Computed values

compound	space group	case	theory	calculated bandgap [eV]	observed
Ti2TaRu6Al3	No. 164	-	vdW-DF2	0.00	-
Ca3SnO	No. 123	-	PBE0	0.86	-
BaIrGe	No. 198	(001) slab, 6.7 Å slab	PBEsol	0.00	-
CsTaAs2O8	No. 12	-	DD-PBE0	6.58	-
BaSr3Rh2H10	No. 25	-	HSE06	1.01	-
Sc2AlIn3Te8	No. 12	-	BEEF-vdW	0.00	-
PtCo3	Fmmm	-	r2SCAN	0.00	-
W2Mo3S5Se5	No. 8	atomically thin sheet, 2-layer-thick film	optB88-vdW	1.10	-
Bi2Sb4Se4Te5	No. 8	atomically thin sheet, layer number N = 1	r²SCAN+D3(BJ)	0.69	-
TiPtNiZn	No. 119	(100) slab, 7.6 Å slab	HSE06	0.00	-
Cu2Al4AsPSe4	No. 21	-	DSH	2.33	-
SnSb3	No. 166	(10-11) slab, 12.3 Å slab	HISS+SOC	0.00	-
BaSrIn	-	thin (110)-oriented layer, ≈14 Å thick, Ba → Ca substitution at the outermost Ba sites	WC	0.00	-
PbAl2S4	No. 125	-	r²SCAN0	3.77	-
Sn4PtS8Se2	No. 8	-	HSE06+D3(BJ)	1.93	-
GeSiS3	No. 14	-	rVV10	1.95	-
CoNiSi	Pnma	(001) surface, 3.5 Å film	PBEsol	0.00	-
HfAuCuIn	No. 216	(110) slab, 9.2 Å slab	HSE06	0.00	-
AgSn2Se3	No. 71	-	r2SCAN	0.00	-
cobalt digermanide	No. 140	-	HSEsol	0.00	CoGe2 (phase not stated): band gap 0 eV (metallic, no gap)
Na2Tl3Br5	No. 12	-	GAM	2.67	-
Nb5Au	No. 65	-	MS-PBEl	0.00	-
InCu3O2	No. 64	(110) slab, 6.9 Å slab	HSE06	1.05	-
CaMg2Cu4	-	thin (100)-oriented layer, ~8 Å thick, indexed on the ordered crystal's axes, outermost Cu replaced by Au	PBEsol	0.00	-